- ordered Sr0.5Ca0.5O (R-3m), As_O, 1/14 substitution: PBE+D3(BJ) (remark: doubtful: it includes the strain energy of another functional's geometry) ΔE_sub 7.02 eV
- cubic InP (F-43m), Hg_In, 1/16 substitution: LDA (remark: doubtful: it includes the strain energy of another functional's geometry) ΔE_sub 1.22 eV
- ordered Ge0.375Si0.625 (Pmm2), Ga_Ge (site 1 of 3), 1/12 substitution: PBE (remark: doubtful: it includes the strain energy of another functional's geometry) ΔE_sub 0.40 eV
- beta-H2CdO2, In_Cd, biaxially strained by +1% in the ordered crystal's own (0001) plane, 1 out of 6: SCAN (remark: doubtful: it includes the strain energy of another functional's geometry) ΔE_sub 0.14 eV
- CdZnSeTe (R3m), Ga substituting for Cd, 1 in 7: PBEsol ΔE_sub 0.97 eV
- ZrTiSi2 (Pmn21), V substituting for Ti, 1 in 8: PBE ΔE_sub 0.91 eV
- lonsdaleite (C) (P63/mmc), As_C, 1/48 substitution: MACE-MPA-0 (machine-learned potential) ΔE_sub 6.63 eV
- In4Sn3Pb (I-42m), As substituting for Pb, 1 in 4: PBEsol ΔE_sub -0.25 eV
- ordered Si0.125Ge0.875 (P3m1), As_Si, 1/4 substitution: PBEsol ΔE_sub 0.28 eV
- A15 V3Al, Ga_Al, 1/8 substitution: r2SCAN+rVV10 (remark: doubtful: it includes the strain energy of another functional's geometry) ΔE_sub -0.30 eV
- MgHgS2 (P-4m2), Au substituting for Hg, 1 in 8: PBEsol (remark: doubtful: it includes the strain energy of another functional's geometry) ΔE_sub 1.50 eV
- Ge6Si (Cm), As_Si (site 2 of 2), 1/6 substitution: LDA (remark: doubtful: it includes the strain energy of another functional's geometry) ΔE_sub 0.35 eV
- Y3ScO6 (R3), Cd_Y (site 3 of 3), 1/9 substitution: MACE-MPA-0 (machine-learned potential) ΔE_sub 6.83 eV
- Ba2CuO2Cl (R-3m), Cd_Cu, 1/4 substitution: PBEsol ΔE_sub 1.53 eV
- Ga7AsSb6 (Cm), P_Sb (site 3 of 6), 1/18 substitution: r2SCAN+rVV10 (remark: doubtful: it includes the strain energy of another functional's geometry) ΔE_sub -0.36 eV
- NbC (I4/mmm), B_C, +1.6% (001) epitaxial strain, dopant fraction 1/16: LAK (remark: doubtful: it includes the strain energy of another functional's geometry) ΔE_sub 0.00 eV